r2SCAN+rVV10 predicts that La$_2$V$_5$Sb$_3$ (P-3m1, no. 164) has a V/N of 24 Å³ per atom.